First-principles data

InAgMg$_{2}$Ba (No. 107) / LDA / density of states within about 0.4 eV of the Fermi level: 0.717 states/eV per atom
W$_{2}$NbS$_{5}$Te, nanosheet / HISS+SOC / density of states within about 0.4 eV of the Fermi level: 0.208 states/eV per atom
SnAg$_{2}$Mg (No. 123) / r2SCAN+SOC / density of states within about 0.4 eV of the Fermi level: 0.278 states/eV per atom
Sr3PdAl3Ge2 (P-62m) / r2SCAN / density of states within about 0.4 eV of the Fermi level: 0.396 states/eV per atom / shear modulus (Hill average): 35.79 GPa / Young's modulus (Hill average): 88.97 GPa / elastic constant C11: 83.77 GPa / elastic constant C12: 37.21 GPa / elastic constant C13: 40.63 GPa